- SnSi5Ge6 (Cm), -2.4% uniaxial strain along [100]: DFT (PBE) (remark: doubtful: the gap is so narrow that the bands may be inverted) conduction-band effective mass 0.15 m_e
- Cd3ZnBe2Se6 (P1, #1): WC conduction-band effective mass 0.12 m_e